Calculated properties

V_O with added H near the a-Al<sub>2</sub>O<sub>3</sub>/a-InGaZn<sub>4</sub>O<sub>7</sub> interface (0.1 Å into the a-Al<sub>2</sub>O<sub>3</sub> from interface 1) was studied in HISS (remark: one site in one model; shallow levels aren't counted; the passivant doesn't stay bonded at the defect; a nearby site is lower; a lower state of another sort isn't counted; includes a wider rearrangement of the stack), where its stable charge with the Fermi level at the VBM of amorphous InGaZn4O7 equals 3 e and its stable charge with the Fermi level at the CBM of amorphous InGaZn4O7 equals 1 e. O vacancy decorated with 2 H atoms near the amorphous HfO<sub>2</sub>/amorphous InGaZn<sub>4</sub>O<sub>7</sub> interface (0.9 Å into the a-InGaZn<sub>4</sub>O<sub>7</sub> from interface 2) was studied in r2SCAN meta-GGA (remark: one site in one model; shallow levels aren't counted; the passivant doesn't stay bonded at the defect; a nearby site is lower; a lower state of another sort isn't counted; includes a wider rearrangement of the stack), where its stable charge with the Fermi level at the VBM of amorphous InGaZn4O7 equals 4 e and its stable charge with the Fermi level at the CBM of amorphous InGaZn4O7 equals 2 e.